Simulation summary

At the r2SCAN+U level, AgPuS2O8 (C2/m, #12) shows a ΔH_f of -1.91 eV atom⁻¹. At the r2SCAN level, BiAl2Pd8 (Cm, #8) shows a ΔH_f of -0.47 eV atom⁻¹. According to r2SCAN, GaAg3Mg6 (P2_1/m, #11) has a ΔH_f of -0.15 eV atom⁻¹. According to r2SCAN, BiLaNa2O4 (P2/m, #10) has a ΔH_f of -2.12 eV atom⁻¹.